We ran PBE on a (100)-oriented tetragonal ZrCuSiAs surface in #129 (5.5 Å thick film) (remark: doubtful: it includes the strain energy of another functional's geometry) and found that its specific surface energy is 1.65 J m-2.

When Sc2InN3 in Immm is calculated with PBEsol, the unit-cell edge length a is 3.220 angstrom, the b is 4.539 angstrom, the cell length c is 9.579 angstrom, the density is 5.853 g/cm^3, the nearest-neighbor distance averaged over all atoms is 2.225 angstrom and the average distance between In and its 6 nearest neighbours is 2.310 angstrom.